Simulation summary

PBEsol predicts that TaPt6Sn (P4/mmm) (-4.5% biaxial strain in the (001) plane, other dimensions held) has an electronic density of states near the Fermi level (within about 0.2 eV) of 0.554 states/eV per atom, a ΔE vs. the undeformed cell of 130.7 meV per atom and a mean biaxial stress (tension positive) of -33.32 GPa.